DFT results

crystal; case; method; remark; result
amorphous SiO₂ surface bearing 4.1 OH per square nanometer; "etch step (*O)2SiF2 + H2O(g) + H2O(g) → (*O)SiF2(OH) + *OH + H2O(g) (H2O breaking the Si-O back bond, with a second H2O as the proton's relay; once the site has reacted with 1 HF), Si site with initial bond lengths Si-F 1.57, 1.58 Å and Si-O 1.60, 1.61 Å, breaking the 1.61 Å bond, 1.45 nm² cell"; RPBE//r²SCAN+rVV10; "r2SCAN+rVV10 missed its lab check on barriers; a higher saddle may lie on the way; one patch of a glass that a learned potential made; one site of one small amorphous model; the surface is metastable, as it has a lower form"; "activation energy from the adsorbed state 1.15 eV; maximum energy increase from any state to any later state along the reaction path, counting desorption 1.15 eV"
Ge(111), with one H on each top Ge atom; etch step (*Ge)3GeCl + H2O(g) → (*Ge)2GeCl(OH) + *GeH (H2O breaking the Ge-Ge back bond), 1.25 nm² cell; r²SCAN+rVV10; this method missed its lab check on barriers; "activation energy from the adsorbed state 2.16 eV; ΔETS (relative to the separated reactants) 1.94 eV; reverse barrier 1.18 eV"